RPBE predicts that a Fe3Co2Ni(010) slab (Cmmm, #65) (t_film = 17.5 Å) has a DOS within ~0.2 eV of EF of 0.909 states/eV per atom, a spin polarisation of the electronic states near the Fermi level of -70.64 % and a largest atomic spin magnetic moment of 3.022 μB.
GGA-PBEsol predicts that a (110)-cut slab of HfRu (with a thickness of about 11 Å) has a DOS within ~0.2 eV of EF of 0.590 states/eV per atom.